First-principles data

According to r²SCAN, AuMg₂Sn (#123) has an a-axis lattice constant of 3.254 Å and a c-axis lattice parameter of 7.795 Å. At the r²SCAN level, I substituting for Te in Cd4Se3Te (Pc) (1 in 4) shows an a-axis lattice constant of 8.487 Å, a b-axis length of 7.699 Å, a c-axis lattice parameter of 8.467 Å, an average bond length at the dopant site (4 nearest neighbors) of 3.052 Å and a change in cell volume per atom of 1.749 %. At the r²SCAN level, yttrium at a substitutional site in Pd (palladium) (site fraction 1/27) shows an a-axis lattice constant of 3.935 Å, an average bond length at the dopant site (12 nearest neighbors) of 2.804 Å and a change in cell volume per atom of 2.225 %. At the r²SCAN level, phosphorus at the antimony position (next to 3 Ni, 1 Rh and 6 Ti) in NiRhSb₂Ti₂ (#160) (site fraction 1/8) shows an a-axis lattice constant of 4.217 Å, a c-axis lattice parameter of 20.76 Å, an average bond length at the dopant site (10 nearest neighbors) of 2.684 Å and a change in cell volume per atom of -2.054 %.